First-principles data

When the aqueous-phase ligand exchange equilibrium [Sc(H2O)7]³⁺ + NH2OH ⇄ [Sc(NH2OH)(H2O)6]³⁺ + H2O (ligand, in any protonation state: hydroxylamine) is calculated with DLPNO-CCSD(T)/CBS//B3LYP-D4 plus ωB97M-V/SMD solvation with no outer waters (remark: the same calculation in ωB97M-V/SMD missed its lab check; the method's mean absolute error on like measurements is 9.5 log units), the decadic logarithm of the complexation constant at 25 °C is 3.9.

When the aqueous-phase ligand substitution step [Ni(H2O)6]²⁺ + NH3 ⇄ [Ni(NH3)(H2O)5]²⁺ + H2O is calculated with LC-ωPBE-D3(BJ)/SMD//B3LYP-D4 with no outer waters (remark: the same calculation in ωB97M-V/SMD missed its lab check; the method's mean absolute error on like measurements is 8.8 log units), the decadic logarithm of the complexation constant at 25 °C is 7.9.

We ran PBE0-D3(BJ)/SMD//B3LYP-D4 with 12 explicit outer waters on the aqueous-phase ligand substitution [Zn(H2O)6]²⁺ + C7H5N2⁻ → [Zn(C7H6N2)(OH)(H2O)2]⁺ + 3 H2O (ligand, in any protonation state: benzimidazole) (remark: the same calculation in ωB97M-V/SMD missed its lab check; the method's mean absolute error on like measurements is 2.2 log units) and found that its decadic logarithm of the complexation constant at 25 °C is 12.9.

We ran LC-ωPBE-D3(BJ)/SMD//B3LYP-D4 with no outer waters on the displacement of 2 H2O from aqueous [In(H2O)6]³⁺ by one C2H6O7P2²⁻ ion to form [In(C2H6O7P2)(H2O)4]⁺ (ligand, in any protonation state: 1-hydroxyethane-1,1-diphosphonate) (remark: the same calculation in ωB97M-V/SMD missed its lab check; the method's mean absolute error on like measurements is 8.8 log units) and found that its decadic logarithm of the complexation constant at 25 °C is 22.3.

We ran DLPNO-CCSD(T)/CBS//B3LYP-D4 plus ωB97M-V/SMD solvation with no outer waters on the formation of [CdCl(H2O)5]⁺ from [Cd(H2O)7]²⁺ and Cl⁻ in aqueous solution with release of 2 H2O (remark: the same calculation in ωB97M-V/SMD missed its lab check; the method's mean absolute error on like measurements is 9.5 log units) and found that its decadic logarithm of the complexation constant at 25 °C is 13.0.

When the aqueous-phase equilibrium with reactants [Ag(H2O)5]⁺ + NH3 and products [Ag(NH3)(H2O)3]⁺ + 2 H2O is calculated with LC-ωPBE-D3(BJ)/SMD//B3LYP-D4 with no outer waters (remark: the same calculation in ωB97M-V/SMD missed its lab check; the method's mean absolute error on like measurements is 8.8 log units; a structure keeps a stray imaginary mode), the decadic logarithm of the complexation constant at 25 °C is 8.1.

We ran LC-ωPBE-D3(BJ)/SMD//B3LYP-D4 with no outer waters on the ligand substitution [Ga(CH3N5)(OH)(H2O)4]²⁺ + CH2N5⁻ ⇄ [Ga(CH3N5)2(OH)2(H2O)2]⁺ + H2O in aqueous medium (ligand, in any protonation state: 5-aminotetrazolate) (remark: the same calculation in ωB97M-V/SMD missed its lab check; the method's mean absolute error on like measurements is 8.8 log units) and found that its decadic logarithm of the complexation constant at 25 °C is 10.7.

When the aqueous-phase ligand substitution [Al(C2H5NO2)(OH)(H2O)4]²⁺ + C2H4NO2⁻ → [Al(C2H4NO2)2(H2O)2]⁺ + 3 H2O (ligand, in any protonation state: glycinate) is calculated with LC-ωPBE-D3(BJ)/SMD//B3LYP-D4 with no outer waters (remark: the same calculation in ωB97M-V/SMD missed its lab check; the method's mean absolute error on like measurements is 8.8 log units), the decadic logarithm of the complexation constant at 25 °C is 20.3.

When the ligand substitution [Co(H2O)6]²⁺ + C3H5O3⁻ ⇄ [Co(C3H5O3)(H2O)5]⁺ + H2O in aqueous medium (ligand, in any protonation state: L-lactate) is calculated with ωB97M-V/C-PCM//B3LYP-D4 with no outer waters (remark: the same calculation in ωB97M-V/SMD missed its lab check), the decadic logarithm of the complexation constant at 25 °C is 9.3.

We ran r2SCAN-D4/SMD//B3LYP-D4 with no outer waters on the aqueous-phase ligand exchange equilibrium [Ir(NH3)2(H2O)4]³⁺ + NH3 ⇄ [Ir(NH3)3(H2O)3]³⁺ + H2O (remark: the same calculation in ωB97M-V/SMD missed its lab check; the method's mean absolute error on like measurements is 8.8 log units) and found that its decadic logarithm of the complexation constant at 25 °C is 14.4.

When the ligand substitution [Ba(H2O)9]²⁺ + C2H4NO2⁻ ⇄ [Ba(C2H4NO2)(H2O)8]⁺ + H2O in aqueous medium (ligand, in any protonation state: glycinate) is calculated with ωB97M-V/SMD//B3LYP-D4 with no outer waters (remark: this method missed its lab check; the method's mean absolute error on like measurements is 8.1 log units), the decadic logarithm of the complexation constant at 25 °C is 1.8 and the standard Gibbs free energy of reaction at 25 °C is -10.4 kJ mol⁻¹.

When the aqueous equilibrium [Ca(H2O)8]²⁺ + C2H6O7P2²⁻ ⇌ [Ca(C2H6O7P2)(H2O)5] + 3 H2O (ligand, in any protonation state: 1-hydroxyethane-1,1-diphosphonate) is calculated with ωB97M-V/SMD//B3LYP-D4 with 12 explicit outer waters (remark: this method missed its lab check; the method's mean absolute error on like measurements is 1.8 log units), the decadic logarithm of the complexation constant at 25 °C is 6.1 and the standard Gibbs free energy of reaction at 25 °C is -34.8 kJ mol⁻¹.